1. monoclinic Ta2WMoS8 (space group #8), +3% shear strain between [010] and [100]: DFT (LDA) density of states within about 0.4 eV of the Fermi level 0.413 states/eV per atom, energy relative to the unstrained cell 0.977 meV/atom, shear stress 0.577 GPa
2. monoclinic In4AlGaSe3S3 (space group #8): r2SCAN+D3(BJ) calculated smallest direct gap 1.774 eV
3. tetragonal ScTaO4 (space group #115): DFT-r2SCAN calculated smallest direct gap 3.297 eV
4. orthorhombic CdZnSnO4 (space group #74): MACE-MPA-0 (machine-learned potential) volume 13.3 Å³ per atom
5. orthorhombic LiHS (space group #54): AM05 formation energy -0.78 eV per atom; vs experiment: LiHS (phase not stated): formation enthalpy = -254.4 kJ/mol, or -0.8789 eV/atom
6. NaLaHf2O6 (space group P4/mmm): MACE-MPA-0 (machine-learned potential) bulk modulus 173 GPa
7. Li3SrScTe4 (space group P-43m): DFT-PBE static dielectric constant 9.8
8. monoclinic Pb6S5Se (space group #12), at 2 GPa: DFT-PBEsol volume 25.2 Å³ per atom
9. rhombohedral ordered Sn0.125Si0.875C (space group #160): PET-OMAD-S+D3(BJ) (machine-learned potential) formation energy -0.11 eV per atom
10. BiPSe4 (space group Cmcm): DFT-r2SCAN formation energy -0.13 eV per atom
11. Re24Ni4Al (space group I-43m): DFT-PBE magnetic moment 0.00 μB per atom
12. trigonal MgCd2ZnS4 (space group #156), -3.6% uniaxial strain along [11-20], other dimensions held: DFT-PBE calculated smallest direct gap 1.615 eV